[PBEsol ΔSCF on r²SCAN+rVV10 geometries] bare Mo(110), C atom (in C10H24MoN3; bonded to 3 H and C; one of 6 alike) of reacted Mo(NtBu)2(NMe2)2 (split into C10H24MoN3 (on Mo) and C2H6N (on Mo)), coverage 0.65 per nm² (remark: its lab check passed, but had no case like this; other products may be lower): C 1s binding energy (referenced to the Fermi level, calibrated to one measured line) = 284.75 eV
[PBEsol ΔSCF on r²SCAN+rVV10 geometries] pristine Rh(111), C atom (in CO; bonded to O, and to 3 Rh of the surface) of the adsorbed product of the step W(CO)5* → W(CO)4* + CO* (earlier: W(CO)6 dissociates at its bond to CO), θ = 1.01 nm⁻² (remark: its lab check passed, but had no case like this; the product may have lower forms): C 1s binding energy (referenced to the Fermi level, calibrated to one measured line) = 285.39 eV
[r²SCAN ΔSCF on r²SCAN+rVV10 geometries] gaseous toluene, C atom (bonded to H and 2 C; the 2nd highest in binding energy of 3 such), single molecule in vacuum: C 1s ionization potential (IP, relative to vacuum, aligned to one experimental line) = 290.06 eV, C 1s BE shift from C with 4 bonded H neighbors in CH4 vapor = -0.78 eV, initial-state contribution to the carbon 1s chemical shift from carbon with 4 bonded hydrogen neighbours in CH4 vapour = 0.59 eV, final-state term of ΔBE(C 1s) vs. gas-phase CH4 (reference C bonded to 4 H) = -1.37 eV
[r²SCAN ΔSCF on r²SCAN+rVV10 geometries] β-Si3N4 (0001) with surface densities of 6.0 nm⁻² for NH2 and 6.0 nm⁻² for NH, C atom (in C9H24HfN3; bonded to 3 H and C; one of 3 alike) of the adsorbed product of the step N-H* + Hf(NEtMe)4 → N-Hf(NEtMe)3* + HNEtMe, θ = 0.67 nm⁻² (remark: its lab check passed, but had no case like this; the product may have lower forms): C 1s binding energy (referenced to the vacuum level of the adsorbate-free surface, calibrated to one measured line) = 288.71 eV
[RPBE ΔSCF on r²SCAN+rVV10 geometries] bare CoSi2(111), ending in a Si-Co-Si trilayer, C atom (bonded to H and 2 C, and to Si and Co of the surface; one of 6 alike) of intact adsorbed benzene, coverage 0.91 per nm² (remark: its lab check passed, but had no case like this): C 1s binding energy (referenced to the Fermi level, calibrated to one measured line) = 284.83 eV
[r²SCAN ΔSCF on r²SCAN+rVV10 geometries] bare AlN(10-10) surface, C atom (in CH3AlCl; bonded to 3 H and Al) of reacted AlMe2Cl (split into CH3AlCl (on Al and N) and CH3 (on Al)), θ = 1.08 nm⁻² (remark: its lab check passed, but had no case like this; other products may be lower): C 1s binding energy (referenced to the vacuum level of the adsorbate-free surface, calibrated to one measured line) = 288.36 eV
[r²SCAN ΔSCF on r²SCAN+rVV10 geometries] amorphous HfO2 with 6.7 OH per nm², C atom (bonded to H, O and C, and to O of the surface) of intact adsorbed MeCHO, coverage 0.84 per nm² (remark: its lab check passed, but had no case like this; one small patch, and a learned potential made the glass; a bond of the surface opens): C 1s binding energy (referenced to the vacuum level of the adsorbate-free surface, calibrated to one measured line) = 292.40 eV
[r²SCAN ΔSCF on r²SCAN+rVV10 geometries] pristine Ir(111), C atom (in CH3; bonded to 3 H, and to Ir of the surface) of the adsorbed product of the step GaMe3 → GaMe2* + Me*, θ = 0.98 nm⁻² (remark: its lab check passed, but had no case like this; the product may have lower forms): C 1s binding energy (referenced to the Fermi level, calibrated to one measured line) = 282.70 eV